Calculated properties

- monoclinic HfO2 (P21/c), Mg on Hf's site next to Sc on Hf's site, charge 0, spin 1/2, about C1 symmetry, nucleus: O with 3 Hf at 2.05 to 2.12 Å, 3.26 Å from the atom with the most spin: r2SCAN on HSE06 geometries quadrupole coupling eQVzz/h of ¹⁷O -0.91 MHz, net spin on the atom (in its Voronoi cell) 0.073 electrons